Simulation summary

orthorhombic SiTe₂Ti (space group Pmm2, orthorhombic), at 1.5 GPa | rev-vdW-DF2 | computed electronic band gap: 0.00 eV
tetragonal Ge₂O₆SnTi (space group P4mm, tetragonal) | DFT (PBEsol) | directional harmonic mean hole mass ⟨1/m_h*⟩⁻¹: 0.735 m_0
monoclinic ruthenium cobalt nickel silicide (RuCo₂NiSi₈) (space group P2/m, monoclinic) | PET-OMat-S (machine-learned potential) | volume: 13.6 Å³ per atom
RuNiCo2 (space group P4/mmm) | PET-OMat-S (machine-learned potential) | wavenumber of the lowest-lying optical phonon at the Brillouin zone centre (negative if imaginary): 154.4 cm^-1
Li3AgCl3Br (space group I4mm), -1% uniaxial strain along [110] | DFT (PBE) | static ε_r: 12.5
tetragonal CNTi₄ (space group I4̄m2, tetragonal) | DFT (PBEsol) | unit-cell parameter a: 4.163 angstrom | c-axis length: 8.810 angstrom | ρ_calc: 4.731 g cm⁻³ | mean nearest-neighbour distance: 2.059 angstrom
half-Heusler titanium cobalt antimonide, -1.2% uniaxial strain along [110] | DFT (r2SCAN) | wavenumber of the lowest-lying optical phonon at the Brillouin zone centre (negative if imaginary): 235.6 cm^-1 | average high-frequency dielectric constant: 18.39 | orientationally averaged refractive index in the long-wavelength limit: 4.288
monoclinic iron platinum boride (FePt₃B₄) (space group Pm, monoclinic) | DFT (PBEsol) | ρ_calc: 14.35 g cm⁻³ | mean nearest-neighbour distance: 1.997 angstrom | unit-cell parameter a: 4.124 angstrom | lattice parameter b: 3.189 angstrom | c-axis length: 6.181 angstrom | lattice angle β of the conventional cell: 103.1 deg
tetragonal copper zinc oxide (Cu₂ZnO₄) (space group I4₁/amd, tetragonal) | DFT (r2SCAN) | wavenumber of the lowest-lying optical phonon at the Brillouin zone centre (negative if imaginary): 89.29 cm^-1
tetragonal calcium zirconium titanium oxide (Ca₂ZrTiO₆) (space group P4/mmm, tetragonal) | DFT (PBEsol) | volume: 12.6 Å³ per atom
monoclinic Mo₃S₇TaTe (space group Cm, monoclinic), -1.5% biaxial strain in the (100) plane, other dimensions held | r²SCAN+D3(BJ) (remark: doubtful) | average DOS within approximately ±0.4 eV of the Fermi level: 0.251 states/eV per atom
B2NP (space group Cmm2) | DFT (r2SCAN) | computed electronic band gap: 1.04 eV
cubic NaTaO3 (space group Pm-3m), +1.5% shear strain between [110] and [001] | r²SCAN+SOC | ΔE vs. the undeformed cell: 0.735 meV atom⁻¹ | shear stress: 1.284 GPa
rhombohedral scandium gallium magnesium oxide (ScGaMgO₄) (space group R3m, rhombohedral) | r²SCAN+rVV10 (remark: doubtful) | directional harmonic mean hole mass ⟨1/m_h*⟩⁻¹: 1.469 m_0
monoclinic SSe₃Zn₄ (space group Cm, monoclinic) | revPBE (remark: doubtful: it includes the strain energy of another functional's geometry) | formation energy from the elements: -0.63 eV atom⁻¹
Li2IrFeO4 (space group R-3m), at 3 GPa | DFT (PBE) | computed electronic band gap: 0.00 eV
HfSi5C3Ge3 (space group P3m1) | DFT (PBE) | average DOS within approximately ±0.4 eV of the Fermi level: 0.281 states/eV per atom
orthorhombic calcium strontium zirconium oxide (CaSrZr₂O₆) (space group Cmmm, orthorhombic) | HSE06@PBE | computed smallest direct gap: 5.267 eV
orthorhombic intermetallic AuCuSn₂ (space group Pnnm, orthorhombic), +2% uniaxial strain along [010] | DFT (r2SCAN) | average DOS within approximately ±0.2 eV of the Fermi level: 0.312 states/eV per atom
tetragonal iridium nickel silicide (IrNiSi₄) (space group P4/mmm, tetragonal) | DFT (r2SCAN) | average DOS within approximately ±0.2 eV of the Fermi level: 0.169 states/eV per atom
monoclinic wolframite scandium niobate, -1% biaxial strain in the (001) plane | DFT (r2SCAN) | volume: 11.5 Å³ per atom
hexagonal GeNi₆Si₂ (space group P6̄, hexagonal), at 10 GPa | DFT (PBEsol) (remark: doubtful: the k-mesh, or the interpolation on it, may be too coarse) | unit-cell parameter a: 6.372 angstrom | c-axis length: 2.684 angstrom | distance from Ni to its farthest first-shell neighbor: 2.684 angstrom
α-ferrous sulfate, no spin | DFT (PBE) | unit-cell parameter a: 5.109 angstrom | lattice parameter b: 7.896 angstrom | c-axis length: 6.179 angstrom | ρ_calc: 4.047 g cm⁻³ | mean nearest-neighbour distance: 1.579 angstrom [observed: FeSO4 (α, CrVO4 type, Cmcm): density = 3.65 g/cm³ (powder, X-ray density)]
cubic cadmium lead telluride (CdPb₃Te₄) (space group Pm3̄m, cubic), +0.8% biaxial strain in the (001) plane | DFT (PBEsol) | ρ_calc: 7.991 g cm⁻³ | mean nearest-neighbour distance: 3.166 angstrom | smallest first-neighbour distance of cadmium: 3.166 angstrom | distance from Cd to its farthest first-shell neighbor: 3.195 angstrom | ε_⊥ (normal to the (001) plane): -0.123 %
monoclinic vanadium iron boride (V₁₁FeB₈) (space group P2/m, monoclinic) | DFT (PBE) | unit-cell parameter a: 5.698 angstrom | lattice parameter b: 3.019 angstrom | c-axis length: 11.38 angstrom | lattice angle β of the conventional cell: 90.00 deg
monoclinic thallium gold sulfide (TlAu₃S₂) (space group C2/m, monoclinic) | DFT (PBE) | volume: 27.2 Å³ per atom
trigonal platinum tin tungsten sulfide (PtSnWS₆) (space group P3m1, trigonal) | rev-vdW-DF2 | ρ_calc: 6.388 g cm⁻³ | mean nearest-neighbour distance: 2.468 angstrom | unit-cell parameter a: 3.507 angstrom | c-axis length: 16.84 angstrom | mean distance between the tungsten site and the 6 closest atoms: 2.471 angstrom
L11 NiCu (space group R-3m) | DFT (PBEsol) (remark: doubtful) | average DOS within approximately ±0.2 eV of the Fermi level: 0.845 states/eV per atom | spin polarization near E_F: -25.73 %
rhombohedral Bi₂S₃Sb₂Se₃ (space group R3m, rhombohedral) | optB88-vdW | volume: 27.6 Å³ per atom
rhombohedral lithium iron nickel oxide (Li₂FeNi₃O₈) (space group R3̄m, rhombohedral), +3% uniaxial strain along [0001], other dimensions held | DFT (PBEsol) (remark: doubtful) | computed electronic band gap: 0.00 eV
tetragonal lutetium tantalate (LuTaO₄) (space group I4̄m2, tetragonal) | HSE06@PBE | computed electronic band gap: 4.50 eV
tetragonal scandium gallium aluminum nitride (ScGaAl₂N₄) (space group P4̄2m, tetragonal), at 15 GPa | DFT (PBEsol) | computed electronic band gap: 3.11 eV